Calculations on RuIrPdPt [P4mm] with DFT (r2SCAN) yield a worst-axis ρ0λ of 11.1 ×10⁻¹⁶ Ω m².

With DFT (r2SCAN), we obtain for NdAgPb [P6₃mc] a worst-axis ρ0λ of 153 ×10⁻¹⁶ Ω m².